formula; symmetry; method; result
MnSiO3; Pbcn; r2SCAN+U; "max. atomic-sphere spin moment ms 4.23 μB; energy of the most stable non-altermagnetic spin configuration with respect to the most stable altermagnetic one -1.4 meV per magnetic atom"
Mo3FePtN; P2_13, cubic; DFT (r2SCAN); "NN Mo–N separation 2.11 angstrom; NN Fe–Pt separation 2.52 angstrom"